Calculated properties

Formula; Space group; Case; Functional; Remark; Ballistic conductance (Fermi level shifted by -0.2 eV) [G₀]; Ballistic conductance (Fermi level shifted by -0.1 eV) [G₀]; Ballistic conductance (Fermi level shifted by +0.1 eV) [G₀]; Ballistic conductance (Fermi level shifted by +0.2 eV) [G₀]
HfN; Fm-3m; freestanding 1.28-nm-diameter nanowire oriented along the [110] direction, 36-atom Hf18N18 repeat unit, axial transport at 300 K; PBEsol on rescaled r²SCAN geometries; "not checked against measurements; another spin state competes"; 6.91; 7.58; 7.02; 6.44